First-principles data

compound, space group, functional, remark, density of electronic states g(E) within roughly 0.2 eV on either side of the Fermi level [states/eV per atom]
Cu2Hg2N, P4/mmm, LDA, doubtful: it relaxed to a cell whose proportions differ from the given one's by over 8%, 0.267